Computed values

r2SCAN predicts that N on Si's site at the Si core of the basal 90° Shockley partial in SiC [P63mc] (4H polytype, Burgers vector 1/3⟨1-100⟩, line along ⟨11-20⟩, glide plane (0001), core structure: glide set, with the double-period reconstruction, one defect per 12.3 Å of line) has a dNN(N) at the dislocation core, q = 0 of 1.51 angstrom, a Löwdin atomic charge of N at the dislocation core (defect charge state 0) of -0.42 e, a Hirshfeld-projected atomic moment of nitrogen at the dislocation core for defect charge 0 of 0.06 Bohr magnetons, a distance of the lowest-energy site from the dislocation core centre, charge state 0 of 1.0 angstrom and an excess Voronoi volume of its most stable site in the clean dislocation core, for charge state 0 of 11.1 %.